C24H16N2 [Cm, No. 8] was studied in r²SCAN+rVV10 shifted to the HSE06 gap, where its n at 589 nm along the indicatrix axis 8° from the crystallographic c axis equals 1.71, its b-axis refractive index at 589 nm equals 2.17 and its refractive index n for 589 nm light polarised nearly normal to the b–c plane equals 2.25.

Zr(C2O4)(OH)2 [C2/c, No. 15] was studied in r²SCAN shifted to the HSE06 gap, where its n at 589 nm along the indicatrix axis 4° from the crystallographic c axis equals 1.67, its b-axis refractive index at 589 nm equals 1.75 and its refractive index n for 589 nm light polarised nearly normal to the b–c plane equals 1.90.

Within r²SCAN+U shifted to the HSE06 gap, FrFe(SO4)2 [P-3, No. 147] is found to have an ordinary refractive index at 589 nm of 1.73 and a RI at 589 nm (along c) of 1.72.

Within r²SCAN shifted to the HSE06 gap, MgTiN2 [Pnma] is found to have an a-axis refractive index at 589 nm of 2.79, a b-axis refractive index at 589 nm of 3.04 and a RI at 589 nm (along c) of 2.92.

LaMg2MnH8 [P-3m1, No. 164] was studied in r²SCAN shifted to the HSE06 gap, where its ordinary refractive index at 589 nm equals 2.42 and its RI at 589 nm (along c) equals 2.74.

SrIn2I4 [C2/m, No. 12] was studied in r²SCAN+rVV10 shifted to the HSE06 gap, where its real part of the refractive index at 589 nm with the electric field 4° off the a axis equals 2.36, its b-axis refractive index at 589 nm equals 2.40 and its RI at 589 nm (close to the ab-plane normal) equals 2.67.

Within r²SCAN shifted to the HSE06 gap with spin–orbit coupling, Co3IrSb12 [R-3, No. 148] is found to have an ordinary refractive index at 589 nm of 5.69 and a RI at 589 nm (along c) of 5.80.

In the lab, Se (hexagonal, P3121) shows a refractive index of 2.5 (in the basal plane, absorption-edge study). Se [Cc] was studied in r²SCAN+rVV10 shifted to the HSE06 gap, where its b-axis refractive index at 589 nm equals 2.64, its real part of the refractive index at 589 nm with the electric field 12° off the a axis equals 2.81 and its n at 589 nm along the indicatrix axis 15° from the crystallographic c axis equals 3.18.